compound & symmetry & system & method & remark & result \\
\hline
amorphous In-Zn mixed oxide with a molar In-to-Zn ratio of 2:1 & - & In atom (bonded to 5 O at 2.06 to 2.23 Å), undefected host, quenched structure no. 7 & HSE06 on r2SCAN geometries & such values missed their lab check, which had only other elements; a learned potential made the glass & QCC C_Q for In-115 -267 MHz \\
α-cristobalite SiO2(101) with 4.9 single silanols per nm² & - & reaction Ge-O-H* + InMe3 → Ge-O-InMe2* + CH4 (next cycle's ligand exchange; following O-H* + GeCl4 → O-GeCl3* + HCl and then O-GeCl3* + H2O → O-GeCl2(OH)* + HCl and then O-GeCl2(OH)* + H2O → O-GeCl(OH)2* + HCl and then O-GeCl(OH)2* + H2O → O-Ge(OH)3* + HCl; the grafted Ge is bonded to one O of the surface), 1.63 nm² cell & HSE06-D3(BJ)//r2SCAN+rVV10 & - & calculated pre-reaction bandgap of the thin slab with surface states included 7.57 eV; ε_HOMO of the starting slab relative to the vacuum level -9.00 eV; lowest unoccupied orbital energy of the unreacted slab on the vacuum scale -1.44 eV; calculated energy gap of the thin slab including surface states at the reaction's saddle point 5.44 eV; calculated thin-slab band gap including surface states after the reaction and removal of any gaseous product 5.67 eV; vacuum-aligned highest occupied eigenvalue of the slab in the final state without any gas-phase product -7.35 eV \\
amorphous indium gallium zinc oxide with an atomic ratio of In:Ga:Zn = 2:1:1 & - & O atom (bonded to 3 In and 1 Ga; 3.77 Å from the defect) at an O vacancy holding two H (charge 0; as two H on metals; the missing O was bonded to 1 In, 2 Ga and 1 Zn; nearest metals Ga at 1.7 Å, Zn at 1.8 Å, In at 2.2 Å, Ga at 3.1 Å and In at 3.7 Å) & r2SCAN meta-GGA & not checked against measurements; a learned potential made the glass; with the core hole its sign may differ & initial-state O 1s core-level binding energy shift relative to the O average in the defect-free film 0.27 eV; O 1s BE shift (initial state only, same atom, defective minus pristine) 0.08 eV \\
bixbyite In2O3 & Ia-3 & Ga on In's site next to a vacancy of In, on the In site with 6 O neighbours at a mean 2.19 Å and the In site with 6 O neighbours at a mean 2.19 Å, net spin 1 μB at charge 0 and 0 μB at charge -1 & r2SCAN meta-GGA & a lower electronic state was found; such values missed their lab check & lattice relaxation energy in charge state 0, starting from the relaxed structure of charge state -1 0.98 eV; HR factor, q = 0, starting at the q = -1 geometry 29; effective phonon energy at charge 0, 0/-1 configuration coordinate 29 meV; lattice relaxation energy in charge state -1, starting from the relaxed structure of charge state 0 1.17 eV; HR factor, q = -1, starting at the q = 0 geometry 36; effective phonon energy at charge -1, 0/-1 configuration coordinate 29 meV \\